Simulation summary

TM predicts that MnPd<sub>5</sub> (P-62m, #189) (remark: not the ground state) has an electronic density of states near the Fermi level (within about 0.2 eV) of 1.234 states/eV per atom, a spin polarisation near the Fermi level of -0.88 % and a maximum local spin moment of 4.002 μ_B.
HSE gives 2H-CSi (P6<sub>3</sub>mc, #186) (uniaxial strain ∥ [1-100]: -1.6%) a calculated E<sub>g</sub> (direct) of 5.121 eV. In the lab, unstrained CSi (cubic, F-43m) shows a smallest direct gap of 6.0 eV (300 K).
r²SCAN predicts that AuPd<sub>3</sub> (R-3m, #166) has an electronic density of states near the Fermi level (within about 0.4 eV) of 1.308 states/eV per atom and a highest Gamma-point phonon wavenumber of the calculated cell of 198.9 1/cm.
GGA-PBEsol predicts that EuIO<sub>4</sub>Sc<sub>2</sub> (P4/mmm, #123) has an elastic constant C<sub>11</sub> of 206.7 GPa, an elastic constant C<sub>12</sub> of 77.71 GPa, an elastic constant C<sub>13</sub> of 22.49 GPa, an elastic constant C<sub>33</sub> of 93.12 GPa, an elastic constant C<sub>44</sub> of -3.99 GPa and a maximum local spin moment of 6.042 μ_B.
r²SCAN gives CsP<sub>2</sub>V (Fd-3m, #227) a ρ<sub>calc</sub> of 3.151 g/cc, an average nearest-neighbor distance of 2.692 Å, an a-axis length of 10.12 Å and a ⟨d<sub>NN</sub>⟩ (P site, 2-fold coordination) of 2.191 Å.
GGA-PBEsol gives BiTeV (Pmn2<sub>1</sub>, #31) (remark: not the ground state) a bulk modulus K of 73 GPa.
PET-OMat-S (machine-learned potential) gives ZrHfRu2 (P4/mmm) a G<sub>H</sub> of 88.64 GPa, an E<sub>VRH</sub> of 229.8 GPa, an elastic constant C<sub>11</sub> of 363.1 GPa, an elastic constant C<sub>12</sub> of 99.40 GPa, an elastic constant C<sub>13</sub> of 100.6 GPa and an elastic constant C<sub>33</sub> of 361.3 GPa.
DD-r2SCANH gives HfSiC2 (P63mc) a calculated band-gap energy of 1.82 eV.